Simulation summary

The B_i–S_Cu defect pair in Cu [Fm3̄m] (4.05 Å pair in a 108-site cell, 1 host atom common to both first shells, B–Cu coordination number 6) was studied in r2SCAN (remark: not checked against measurements; the lone B has another site of nearly the same energy), where its binding energy (positive if they attract) equals 0.014 eV.